According to r2SCAN+rVV10, the reaction P-O + H2 → P-H + H-O of one molecule with one P-O bond in phosphorus-doped oxide (PSG) with 1 P per 8 Si (Si32P4O74 cell) (at one 1.59 Å bond picked as typical, with the attacked P bonded to 4 O, and the leaving O to 2 P at an angle of 133° to the bond) (remark: the glass is a bond-switching model; the highest of 2 saddles; the H passes by way of another atom; a higher saddle may lie on the way) has a zero-point energy correction to the transition-state energy relative to the free gas and the empty glass of 0.13 eV.

At the r2SCAN+rVV10 level, the etch step (*Si)GeCl3 + Cl(g) → *Si• + GeCl4(g) (Cl• breaking the last Ge-Si back bond, from the Ge side; once the site has reacted with 2 Cl2; Ge in place of the reacting Si atom) on Cl-terminated Si(100)-(2×1), one Cl per dimer atom (1.18 nm² cell) (remark: includes the strain of a crowded layer; without the halogen atom's spin-orbit coupling) shows a zero-point energy correction to the transition-state energy, relative to the separated reactants of 0.00 eV, a zero-point energy correction to the pre-reaction adsorption energy of 0.01 eV and a ΔE_ZPE for the reaction, from isolated reactants to isolated products of 0.02 eV.

At the r2SCAN+rVV10 level, the reaction Si-C + HCl → Si-Cl + H-C of one molecule with one Si-C bond in hydrogenated amorphous silicon carbon nitride (SiCN:H) with 39 at.% H (model composition Si36N22C28H54) (at one 1.85 Å bond picked as typical, with the attacked Si bonded to 1 H, 1 N and 2 C, and the leaving C to 1 H and 3 Si at angles of 106°, 110° and 116° to the bond) (remark: the glass is a bond-switching model; the highest of 2 saddles; rough, as the saddle's unstable mode wasn't resolved) shows a zero-point energy correction to the transition-state energy relative to the free gas and the empty glass of 0.06 eV.

At the r2SCAN+rVV10 level, the reaction Si-N + H2O → Si-OH + H-N of one molecule with one Si-N bond in a-Si4O5N2 (at one 1.76 Å bond picked as typical, with the attacked Si bonded to 3 O and 1 N, and the leaving N to 3 Si at angles of 111° and 119° to the bond) (remark: a learned potential made the glass; the highest of 2 saddles) shows a zero-point energy correction to the transition-state energy relative to the free gas and the empty glass of 0.01 eV.

At the r2SCAN+rVV10 level, the reaction O-Zr(C5H5)(NMe2)2* + H → O-Zr(C5H5)(NMe2)* + HNMe2 (ligand's removal by a hydrogen atom; following O-H* + ZrCp(NMe2)3 → O-Zr(C5H5)(NMe2)2* + HNMe2; the grafted Zr is bonded to one O of the surface) on hydroxylated (101) surface of α-cristobalite SiO2, 4.9 OH nm⁻², all single silanols (1.63 nm² cell) shows a zero-point energy correction to the transition-state energy relative to the separated reactants of 0.14 eV.

At the r2SCAN+rVV10 level, the reaction Si-O + HBr → Si-Br + H-O of one molecule with one Si-O bond in amorphous organosilicate dielectric (SiCOH) with a CH2 bridge fraction of 0.25 (model composition Si32C16O48H32) (at one 1.62 Å bond picked as typical, with the attacked Si bonded to 4 O, and the leaving O to 2 Si at an angle of 136° to the bond) (remark: the glass is a bond-switching model; the attacked bond doesn't fully break) shows a zero-point energy correction to the transition-state energy relative to the free gas and the empty glass of 0.14 eV and a ΔE_ZPE for the reaction (starting from the free gas and the empty glass) of 0.14 eV.

According to r2SCAN+rVV10, the reaction Si-Si + NH3 → Si-NH2 + H-Si of one molecule with one Si-Si bond in hydrogenated amorphous silicon, with 10% H (modelled as H12Si108) (at one 2.37 Å bond picked as typical, with the attacked Si bonded to 4 Si, and the leaving Si to 4 Si at angles of 90°, 96° and 116° to the bond) (remark: a learned potential made the glass; some cells of the glass have a lower form; the highest of 2 saddles) has a zero-point energy correction to the transition-state energy relative to the free gas and the empty glass of 0.12 eV.

At the r2SCAN+rVV10 level, the reaction Si-O + NH3 → Si-NH2 + H-O of one molecule with one Si-O bond in a-Si2N2O (at one 1.63 Å bond picked for a low transition state, with the attacked Si bonded to 3 O and 1 N, and the leaving O to 2 Si at an angle of 120° to the bond) (remark: a learned potential made the glass; the attacked bond doesn't fully break) shows a zero-point energy correction to the transition-state energy relative to the free gas and the empty glass of 0.00 eV and a ΔE_ZPE for the reaction (starting from the free gas and the empty glass) of 0.11 eV.